First-principles data

## zinc blende BP(110) slab in F-43m, 11.3 Å film
DFT (LDA) results
electron affinity (EA): 5.5 eV

## HfCoNiSi2(100) slab in I-4m2, 7.4 Å film
DFT (LDA) results
work function: 4.4 eV

## ordered Hf0.25Ti0.75NCl in Cmm2, 2D form, 1 layer
PET-OMAD-S+D3(BJ) (machine-learned potential) results
energy of cleavage: 0.4 J m⁻²

## LaAu in Cmcm, neutral V(La), under -0.5% of biaxial strain in the (001) plane, 24-atom cell
DFT-PBEsol results
near-Fermi-level density of states (DOS, window half-width ≈ 0.4 eV): 0.848 states/eV per atom

## LiCu2Sn in P63/mmc, (10-10) surface, 3.6 Å film
DFT (LDA) results
work function: 4.6 eV

## MnP-type NiSi(001) slab in Pnma, 5.6 Å film
DFT-PBEsol results
average nearest-neighbor distance ⟨d_NN⟩: 2.232 Å
distance between the top and bottom atomic planes of the slab: 4.069 Å
shortest interatomic distance d_min: 2.213 Å

## Co2ZrSi2(100) slab in I4/mmm, 3.7 Å film
DFT-PBE results
work function: 4.3 eV

## In5GaSe5S in Cm, 2D form, 1 layer
PBE+D3(BJ) results
computed band gap E_g: 1.7 eV